First-principles data

According to HSE06, rhombohedral Lu6MoO12 has a theoretical direct band gap of 3.706 eV.

According to SG4, the sodium fluoride NaF5 in I4_1/amd has a cell volume per atom of 13.9 Å^3/atom.

According to GW (G₀W₀@r2SCAN), C14H16Cl2N2O6 in P-1 (at 0.5 gigapascals) has a theoretical direct band gap of 4.094 eV.

According to HSE06, the rubidium lead bromide Rb2PbBr4 in C2/m (remark: doubtful: it relaxed to a cell whose proportions differ from the given one's by over 8%) has a formation energy per atom of -1.56 eV atom⁻¹.

At the PET-OMat-S (machine-learned potential) level, the tantalum vanadium cobalt silicide TaV3Co4Si4 in Pm shows a formation energy per atom of -0.62 eV atom⁻¹.

At the r2SCAN+rVV10 level, the V-Pd compound V2Pd in Cmmm (remark: doubtful: it includes the strain energy of another functional's geometry) shows a formation energy per atom of -0.06 eV atom⁻¹.

At the B1WC level, C13H6F3I2N in P2_12_12_1 (at 6 gigapascals) shows a theoretical bandgap of 2.58 eV.

At the r²SCAN level, the Nb-Al-Co compound NbAlCo in P6_3/mmc shows a bulk elastic modulus of 191 GPa.

According to PBEsol+U, the cesium technetium oxide Cs3TcO4 in I-42m has a CBM effective mass of 1.01 m₀.

At the HSE06 level, the strontium lead magnesium hydride SrPbMgH6 in P3m1 (+1.2% [0001]/[1-100] shear strain) shows an optical absorption threshold at 10 per micron of 3.622 eV, a reflectance at 589 nm of 19.80 %, an index of refraction n for 589 nm light of 2.603, a 589 nm extinction coefficient of 0.000, an index of refraction n for 193 nm light of 1.564 and a 193 nm extinction coefficient of 1.754.

According to GGA-PBEsol, the Co-Rh-Ni-Ag compound Co2Rh2NiAg in Amm2 has a formation energy per atom of 0.22 eV atom⁻¹.

According to r2SCAN-L, B1 Cr1 O4 in I-4 (remark: doubtful) has a reciprocal of the direction-averaged inverse hole effective mass of 4.124 m₀.

At the GGA-PBEsol level, Ruddlesden-Popper Ba2SnO4 shows a G_VRH of 54.57 GPa, a Young's modulus (Voigt–Reuss–Hill average) of 140.4 GPa, an elastic tensor component C11 of 194.9 GPa, an elastic tensor component C12 of 53.21 GPa and an elastic tensor component C13 of 72.21 GPa.

At the GGA-PBEsol level, Ca3Fe2PbO9 in P-3m1 shows a magnetic moment of 0.39 Bohr magnetons per atom.

According to PET-OMAD-S (machine-learned potential), C3 Sb1 Ti4 in R-3m (remark: without LO-TO splitting) has a highest optical phonon frequency at Γ of 677 cm⁻¹.

According to HSE06, the strontium niobium selenide SrNb2Se6 in P-31m has an optical absorption threshold at 10 per micron of 1.450 eV, a reflectance at 589 nm of 35.00 %, an index of refraction n for 589 nm light of 3.087, a 589 nm extinction coefficient of 1.515, an index of refraction n for 193 nm light of 1.780 and a 193 nm extinction coefficient of 1.565.

According to AM05, β-HgS in F-43m (+1.2% axial strain in the [110] direction) has an energy relative to the unstrained structure of 0.508 meV per atom and a σ (uniaxial, tension positive) of 0.519 GPa.

According to optPBE-vdW, Cu8In3Sn in R3m has a cell volume per atom of 15.8 Å^3/atom.

According to r²SCAN, the Ca-Ni-Pd-Zn compound Ca4NiPd3Zn2 in C2 has a cell volume per atom of 20.7 Å^3/atom.

At the Stillinger-Weber (force field) level, Cd4STe3 in R3m shows an elastic tensor component C44 of 21.18 GPa, a VRH Poisson's ratio of 0.287, a longitudinal sound velocity vl (polycrystalline) of 3.688 km/s, a transverse wave speed cT in a polycrystalline solid of 2.014 km/s and a ΘD (elastic) of 211.7 K.

At the MACE-MPA-0 (machine-learned potential) level, the strontium palladium phosphide SrPdP in P6_3/mmc shows a cell volume per atom of 22.2 Å^3/atom.

According to v2-sregTM, CuPtNi2Al2 in Amm2 has an electronic DOS in a window of about ±0.2 eV centered on the Fermi energy of 0.430 states/eV per atom.

At the HSE06 level, RaPbCl6 in R-3 (on the lattice of RaSnCl6) shows a theoretical direct band gap of 2.802 eV and a reciprocal of the direction-averaged inverse hole effective mass of 1.737 m₀.

At the DD-r2SCANH level, Al3 Ga1 Ge4 Se4 in R-3m shows a theoretical bandgap of 1.51 eV.

At the r2SCAN+rVV10 level, the Li-Cu compound Li7Cu in Fmmm shows a cell volume per atom of 17.5 Å^3/atom.

According to HSE06, Cu1 Pb1 Sb1 Te3 in P2_1/m (in the unit cell of BaCuSbTe3) has a theoretical bandgap of 0.80 eV.

At the GGA-PBEsol level, the aluminum gallium oxide Al3GaO4 in C2 ((001) biaxial strain, ε = +2%) shows an optical absorption threshold at 10 per micron of 2.614 eV, a reflectance at 589 nm of 17.39 %, an index of refraction n for 589 nm light of 2.430, a 589 nm extinction coefficient of 0.000, an index of refraction n for 193 nm light of 2.094 and a 193 nm extinction coefficient of 0.944.

According to vdW-DF-cx, RbCdCO3H in P-6m2 (in the unit cell of KCdCO3H) (remark: doubtful) has a reciprocal of the direction-averaged inverse hole effective mass of 3.917 m₀.

According to HSE06, the Ir-Ni-Cu-Al compound Ir2NiCuAl4 in Amm2 has a formation energy per atom of -0.81 eV atom⁻¹.

At the GGA-PBEsol level, the Pu-Sn compound Pu3Sn in P4mm ((100) biaxial strain, ε = +0.5%) shows an electronic DOS in a window of about ±0.4 eV centered on the Fermi energy of 3.302 states/eV per atom, an energy relative to the unstrained structure of 0.377 meV per atom and a mean biaxial stress (tension positive) of 0.464 GPa.

According to HSEsol, Sc2Sb2Se3Te3 in Pm has a theoretical bandgap of 0.67 eV.

At the GGA-PBEsol level, the Cr-Pb compound CrPb in P2_1 shows a cell volume per atom of 20.4 Å^3/atom.